DFT results

Crystal & Space group & Functional & Result \\
\hline
Gd4 Pt3 Tl4 & P$\bar{4}$3m & DFT-r2SCAN & net moment 2.90 μB/atom \\
KNi5BeAs2 & P4/mmm & DFT-r2SCAN & density 6.03 g/cm³; cohesive energy 4.05 eV/atom; states at Fermi level 0.47 per eV per atom \\
Li13 Pd3 & C2/m & DFT-r2SCAN & density 2.72 g/cm³; energy above competing phases 11 meV/atom; cohesive energy 2.25 eV/atom; states at Fermi level 0.28 per eV per atom \\
Li2 Mg3 Te4 & P$\bar{4}$2m & HSEsol & net moment 0.00 μB/atom \\